{"compound": "gallium nitride (GaN)", "system": "Pd on the Ga site (PdGa), charge 0, spin 3/2, about C3v symmetry, nucleus: Ga with 4 N at 1.95 to 1.96 Å, 5.18 Å from the atom with the most spin", "method": "HSE06 hybrid DFT", "remark": "the isotropic part lacks core polarization", "⁶⁹Ga principal hyperfine coupling constant (smallest in magnitude) [MHz]": -1.40, "⁶⁹Ga principal hyperfine coupling constant (second largest in magnitude) [MHz]": -1.83, "largest-magnitude principal value of the ⁶⁹Ga hyperfine tensor [MHz]": -1.83}
{"compound": "β-Ga2O3", "space_group": "C2/m", "system": "complex formed by a missing O atom and Li on the Ga site (VO–LiGa), charge +2, spin 1, on the Ga site with 4 O at a mean 1.84 Å and the O site with 3 Ga at a mean 1.91 Å, about Cs symmetry, nucleus: Ga with 4 O at 1.83 to 1.89 Å, 1.89 Å from the atom with the most spin, mean of 2 alike", "method": "HSE06 hybrid DFT", "remark": "the isotropic part lacks core polarization", "⁶⁹Ga principal hyperfine coupling constant (smallest in magnitude) [MHz]": -35.2, "⁶⁹Ga principal hyperfine coupling constant (second largest in magnitude) [MHz]": -36.5, "largest-magnitude principal value of the ⁶⁹Ga hyperfine tensor [MHz]": -37.5}
{"compound": "gallium arsenide (GaAs)", "system": "complex formed by a missing Ga atom and As on the Ga site (VGa–AsGa), charge -2, spin 1/2, about Cs symmetry, nucleus: Ga with 4 As at 2.44 to 2.49 Å, 10.07 Å from the atom with the most spin", "method": "HSE06 hybrid DFT", "remark": "rough, as it's sensitive to the k-mesh; the isotropic part lacks core polarization", "⁶⁹Ga principal hyperfine coupling constant (smallest in magnitude) [MHz]": 38.3, "⁶⁹Ga principal hyperfine coupling constant (second largest in magnitude) [MHz]": 38.6, "largest-magnitude principal value of the ⁶⁹Ga hyperfine tensor [MHz]": 44.0}
{"compound": "gallium phosphide (GaP)", "system": "Ga on the P site (GaP), charge -1, spin 1/2, about Cs symmetry, nucleus: Ga with 1 Ga at 2.36 Å and 3 P at 2.36 to 2.40 Å, 2.36 Å from the atom with the most spin, mean of 2 alike", "method": "HSE06 hybrid DFT", "remark": "the isotropic part lacks core polarization", "⁶⁹Ga principal hyperfine coupling constant (smallest in magnitude) [MHz]": 55.9, "⁶⁹Ga principal hyperfine coupling constant (second largest in magnitude) [MHz]": 59.9, "largest-magnitude principal value of the ⁶⁹Ga hyperfine tensor [MHz]": 89.4}